1. intermetallic NiPtCu [Imm2, orthorhombic]: DFT-r2SCAN energy of formation -0.1 eV per atom
2. strontium telluride SrTe<sub>3</sub> [P-42<sub>1</sub>m, tetragonal]: r2SCAN+rVV10 energy of formation -0.9 eV per atom
3. strontium zinc platinum oxide Sr<sub>2</sub>ZnPtO<sub>6</sub> [C2/m, monoclinic]: DFT-r2SCAN energy of formation -1.8 eV per atom
4. lead tungsten fluoride PbWF<sub>5</sub> [C2/c, monoclinic]: r2SCAN+U energy of formation -2.5 eV per atom